First-principles data

Within DFT-PBE, HfZrO4 in Pmmn (+0.5% uniaxial strain along [100]) is found to have an energy difference ΔE with respect to the unstrained lattice of 0.157 meV/atom and an axial stress under uniaxial loading (tensile positive) of 1.043 GPa.

trigonal Zn8S5Se3 in P3m1 (-2% biaxial strain in the (0001) plane) was studied in Stillinger-Weber (force field), where its energy difference ΔE with respect to the unstrained lattice equals 7.296 meV/atom and its mean in-plane normal stress in the tension-positive convention equals -2.955 GPa.

Within GFN1-xTB (tight binding), Si9Ge3N16 in P1 (-1.5% biaxial strain in the (100) plane) is found to have an energy difference ΔE with respect to the unstrained lattice of 5.168 meV/atom and a mean in-plane normal stress in the tension-positive convention of -4.728 GPa.

Au2CuInSn4 in P2/m (+0.75% uniaxial strain along [100]) was studied in MACE-MPA-0 (machine-learned potential), where its energy difference ΔE with respect to the unstrained lattice equals 0.226 meV/atom and its axial stress under uniaxial loading (tensile positive) equals 0.392 GPa.

Within DFT-PBEsol, tetragonal CdMg4O5 in I-4m2 (+0.8% biaxial strain in the (001) plane) is found to have an energy difference ΔE with respect to the unstrained lattice of 0.424 meV/atom and a mean in-plane normal stress in the tension-positive convention of 0.571 GPa.

monoclinic CdZn3O4 in Cm (+2% biaxial strain in the (100) plane) was studied in MACE-MPA-0 (machine-learned potential), where its energy difference ΔE with respect to the unstrained lattice equals 5.391 meV/atom and its mean in-plane normal stress in the tension-positive convention equals 3.157 GPa.

Within DFT-PBEsol, orthorhombic SiO2 in Ima2 (+1.5% biaxial strain in the (001) plane) is found to have an energy difference ΔE with respect to the unstrained lattice of 2.665 meV/atom and a mean in-plane normal stress in the tension-positive convention of 1.788 GPa.

Within PET-OMat-S (machine-learned potential), tetragonal In6GaP5As2 in I4mm (+2.4% biaxial strain in the (001) plane) is found to have an energy difference ΔE with respect to the unstrained lattice of 9.924 meV/atom and a mean in-plane normal stress in the tension-positive convention of 2.904 GPa.

monoclinic Co3Pd4Ni3 in Cm (-0.8% uniaxial strain along [100]) was studied in PET-OMat-S (machine-learned potential), where its energy difference ΔE with respect to the unstrained lattice equals 0.280 meV/atom and its axial stress under uniaxial loading (tensile positive) equals -0.857 GPa.

Pb5SnSe6 in P2/m (-0.8% biaxial strain in the (010) plane) was studied in GFN1-xTB (tight binding), where its energy difference ΔE with respect to the unstrained lattice equals 1.847 meV/atom and its mean in-plane normal stress in the tension-positive convention equals -1.467 GPa.

gray antimony (Sb) (+1.2% uniaxial strain along [0001]) was studied in DFT-PBE, where its energy difference ΔE with respect to the unstrained lattice equals 0.226 meV/atom and its axial stress under uniaxial loading (tensile positive) equals 0.326 GPa.

tetragonal BaPdF4 in I4/mcm (-0.75% biaxial strain in the (110) plane) was studied in PET-OMat-S (machine-learned potential), where its energy difference ΔE with respect to the unstrained lattice equals 0.506 meV/atom and its mean in-plane normal stress in the tension-positive convention equals -0.599 GPa.

orthorhombic BN in Fmm2 (-1.2% biaxial strain in the (010) plane) was studied in optB88-vdW, where its energy difference ΔE with respect to the unstrained lattice equals 9.238 meV/atom and its mean in-plane normal stress in the tension-positive convention equals -14.25 GPa.

tetragonal Sn3CGe2 in I-4m2 (+4.5% uniaxial strain along [110], other dimensions held) was studied in PET-OMAD-S (machine-learned potential), where its energy difference ΔE with respect to the unstrained lattice equals 13.78 meV/atom and its axial stress under uniaxial loading (tensile positive) equals 4.087 GPa.

orthorhombic ReAl6 in Cmcm (+2.4% uniaxial strain along [100]) was studied in PET-OMAD-S (machine-learned potential), where its energy difference ΔE with respect to the unstrained lattice equals 4.939 meV/atom and its axial stress under uniaxial loading (tensile positive) equals 4.023 GPa.

Within rigid-ion Morse (force field), tetragonal SrSnO3 in I4/mcm (+2.25% uniaxial strain along [001]) is found to have an energy difference ΔE with respect to the unstrained lattice of 4.635 meV/atom and an axial stress under uniaxial loading (tensile positive) of 4.794 GPa.

Within SevenNet-0 (machine-learned potential), trigonal La5YO9 in P3m1 (+4.5% shear strain between [0001] and [1-100]) is found to have an energy difference ΔE with respect to the unstrained lattice of 5.098 meV/atom and a τ_shear of 2.255 GPa.

Within rigid-ion Morse (force field), rhombohedral ZnSiO3 in R32 (+3% uniaxial strain along [11-20]) is found to have an energy difference ΔE with respect to the unstrained lattice of 4.695 meV/atom and an axial stress under uniaxial loading (tensile positive) of 4.914 GPa.

rhombohedral BiSbSe2Te in R3m (-2% uniaxial strain along [1-100]) was studied in PET-OMAD-S+D3(BJ) (machine-learned potential), where its energy difference ΔE with respect to the unstrained lattice equals 1.881 meV/atom and its axial stress under uniaxial loading (tensile positive) equals -1.003 GPa.

rocksalt LiCl in Fm-3m (+3% biaxial strain in the (110) plane) was studied in DFT-r2SCAN, where its energy difference ΔE with respect to the unstrained lattice equals 6.843 meV/atom and its mean in-plane normal stress in the tension-positive convention equals 2.086 GPa.

orthorhombic BaSi in Cmcm (-1.5% biaxial strain in the (001) plane) was studied in SevenNet-0 (machine-learned potential), where its energy difference ΔE with respect to the unstrained lattice equals 1.869 meV/atom and its mean in-plane normal stress in the tension-positive convention equals -0.610 GPa.

Within MACE-MPA-0+D3(BJ) (machine-learned potential), C40 WSi2 (-1.5% biaxial strain in the (0001) plane) is found to have an energy difference ΔE with respect to the unstrained lattice of 11.70 meV/atom and a mean in-plane normal stress in the tension-positive convention of -9.790 GPa.

orthorhombic Ba2Ta2O7 in Imma (+2.25% biaxial strain in the (010) plane, other dimensions held) was studied in DFT-PBE, where its energy difference ΔE with respect to the unstrained lattice equals 13.86 meV/atom and its mean in-plane normal stress in the tension-positive convention equals 6.554 GPa.

Within PET-OMAD-S (machine-learned potential), monoclinic Hf3ZrCN3 in Pm (+1.6% uniaxial strain along [100]) is found to have an energy difference ΔE with respect to the unstrained lattice of 3.949 meV/atom and an axial stress under uniaxial loading (tensile positive) of 6.775 GPa.

Within PET-MAD-S 1.6 (machine-learned potential), monoclinic InGaAl4N6 in Cm (-1.5% uniaxial strain along [100]) is found to have an energy difference ΔE with respect to the unstrained lattice of 2.285 meV/atom and an axial stress under uniaxial loading (tensile positive) of -4.257 GPa.

tetragonal Hf2SnSiO8 in I-4m2 (+3% biaxial strain in the (001) plane) was studied in DFT (LDA), where its energy difference ΔE with respect to the unstrained lattice equals 22.51 meV/atom and its mean in-plane normal stress in the tension-positive convention equals 10.11 GPa.

orthorhombic ZrTiNbN3 in Imm2 (+0.8% biaxial strain in the (001) plane) was studied in MACE-MPA-0 (machine-learned potential), where its energy difference ΔE with respect to the unstrained lattice equals 1.677 meV/atom and its mean in-plane normal stress in the tension-positive convention equals 3.038 GPa.

monoclinic SnZnS2 in Pm (-4.5% biaxial strain in the (010) plane) was studied in DFT (LDA), where its energy difference ΔE with respect to the unstrained lattice equals 18.47 meV/atom and its mean in-plane normal stress in the tension-positive convention equals -3.021 GPa.

Within MACE-MPA-0 (machine-learned potential), Ti2CO in R-3m (-1% biaxial strain in the (11-20) plane) is found to have an energy difference ΔE with respect to the unstrained lattice of 2.792 meV/atom and a mean in-plane normal stress in the tension-positive convention of -4.509 GPa.

orthorhombic Sb2GeO5 in Cmc21 (+2.25% shear strain between [100] and [001]) was studied in MACE-MPA-0+D3(BJ) (machine-learned potential), where its energy difference ΔE with respect to the unstrained lattice equals 0.323 meV/atom and its τ_shear equals 0.319 GPa.

Within DFT-PBEsol, trigonal InAsO4 in P3121 (+1.6% biaxial strain in the (0001) plane) is found to have an energy difference ΔE with respect to the unstrained lattice of 0.106 meV/atom and a mean in-plane normal stress in the tension-positive convention of 0.540 GPa.

Within GFN1-xTB (tight binding), hexagonal ZrMoS4 in P-6m2 (-2.4% biaxial strain in the (0001) plane, other dimensions held) (remark: doubtful: it relaxed to a cell whose proportions differ from the given one's by over 8%) is found to have an energy difference ΔE with respect to the unstrained lattice of 13.41 meV/atom and a mean in-plane normal stress in the tension-positive convention of -4.831 GPa.